| formula | symmetry | case | theory | result |
|---|---|---|---|---|
| cubic Si | Fd$\bar{3}$m | PKA on the Si sublattice, PKA coordinated by 4 Si, 144-atom supercell, 0 K, recoil direction [0.03 -1 0.37], 43° from the direction to a bonded neighbor, impact parameter 1.2 Å with the Si atom 4.3 Å ahead | r²SCAN molecular dynamics | max. PKA displacement (E$_{PKA}$ = 6.91 eV) 1.61 angstrom; max. PKA displacement (E$_{PKA}$ = 8.29 eV) 2.02 angstrom; max. PKA displacement (E$_{PKA}$ = 9.95 eV) 2.38 angstrom; max. PKA displacement (E$_{PKA}$ = 11.9 eV) 2.61 angstrom; max. PKA displacement (E$_{PKA}$ = 14.3 eV) 2.79 angstrom; max. PKA displacement (E$_{PKA}$ = 15.7 eV) 4.65 angstrom |
| SiO$_{2}$ | - | PKA on the Si sublattice, alpha-quartz phase, 4 bonds to oxygen, simulation cell of 180 atoms at 0 K, initial velocity roughly 3° from straight at a bond partner, 3° from head-on to a bonded neighbour and 109° from c, O atom 1.6 Å forward along the launch line and 0.1 Å off it | r²SCAN molecular dynamics | max. PKA displacement (E$_{PKA}$ = 11.9 eV) 0.64 angstrom; max. PKA displacement (E$_{PKA}$ = 14.3 eV) 0.78 angstrom; max. PKA displacement (E$_{PKA}$ = 17.2 eV) 0.84 angstrom; max. PKA displacement (E$_{PKA}$ = 20.6 eV) 0.89 angstrom; max. PKA displacement (E$_{PKA}$ = 24.8 eV) 0.92 angstrom; max. PKA displacement (E$_{PKA}$ = 27.1 eV) 0.76 angstrom |
| HfO$_{2}$ | - | PKA on the O sublattice, monoclinic baddeleyite structure, axes a < b < c, β = 99°, bonded to 4 Hf, 192-atom cell at 0 K, kicked along [0.17 -1 0.28], 30° from pointing at a bonded neighbour, on a line that passes 1.1 Å from the Hf atom 1.9 Å ahead | r²SCAN molecular dynamics | max. PKA displacement (E$_{PKA}$ = 11.9 eV) 0.98 angstrom; max. PKA displacement (E$_{PKA}$ = 17.2 eV) 1.22 angstrom; max. PKA displacement (E$_{PKA}$ = 24.8 eV) 1.93 angstrom; max. PKA displacement (E$_{PKA}$ = 29.7 eV) 2.35 angstrom; max. PKA displacement (E$_{PKA}$ = 32.6 eV) 2.61 angstrom; max. PKA displacement (E$_{PKA}$ = 35.7 eV) 2.82 angstrom |
| hexagonal AlN | P6$_{3}$mc | PKA on the Al sublattice, wurtzite phase, primary knock-on atom with 4 N nearest neighbors, 192-atom simulation cell, T = 0 K, initial velocity along [0.91 -0.22 -0.69 -1], 48° from the vector to a nearest neighbor, aimed 0.9 Å wide of the N atom 4.3 Å ahead | r²SCAN molecular dynamics | max. PKA displacement (E$_{PKA}$ = 11.9 eV) 1.63 angstrom; max. PKA displacement (E$_{PKA}$ = 14.3 eV) 1.94 angstrom; max. PKA displacement (E$_{PKA}$ = 17.2 eV) 2.39 angstrom; max. PKA displacement (E$_{PKA}$ = 20.6 eV) 2.72 angstrom; max. PKA displacement (E$_{PKA}$ = 24.8 eV) 2.99 angstrom; max. PKA displacement (E$_{PKA}$ = 29.7 eV) 3.20 angstrom |
| Al$_{2}$O$_{3}$ | - | PKA on the Al sublattice, corundum structure, PKA coordinated by 6 O, 190-atom supercell at 0 K, recoil direction [0.05 0.95 -1 -0.04], 38° from the direction to a bonded neighbor, impact parameter 0.8 Å with the O atom 4.3 Å ahead | r²SCAN molecular dynamics | max. PKA displacement (E$_{PKA}$ = 11.9 eV) 1.59 angstrom; max. PKA displacement (E$_{PKA}$ = 14.3 eV) 1.82 angstrom; max. PKA displacement (E$_{PKA}$ = 15.7 eV) 2.05 angstrom; max. PKA displacement (E$_{PKA}$ = 17.2 eV) 2.82 angstrom |